Fe₃Ga₃O₈ [C2/m] | r2SCAN+U | maximum magnetic moment on an individual atom 3.95 μB | saturation magnetization 0.00 T | energy of the lowest non-ferromagnetic order relative to the ferromagnetic state -7 meV per magnetic atom
cubic spinel zinc orthogermanate [Fd3̄m] | DFT (PBE) | net magnetization 0.00 μB/atom
ordered In₀.₅Al₀.₅N [I4̄2d], compare: mixture | RPBE | volume calculated with the RPBE functional 13.33 A^3/atom | energy of formation E_f at the RPBE level -0.448 eV atom⁻¹
Li₂AlSi [F4̄3m] | DFT (PBE) | computed band gap 0.00 eV
Pt₃Ga₅Sn [P3m1] | DFT (r2SCAN) | formation energy -0.59 eV atom⁻¹
Na₂OsC₂ [P3̄m1] | DFT (PBE) | net magnetization 0.00 μB/atom
K₆Te₅ [R3m] | DFT (PBE) | computed band gap 0.65 eV
HgFeF6 [P-1] | r2SCAN+U+rVV10 | formation energy -1.93 eV atom⁻¹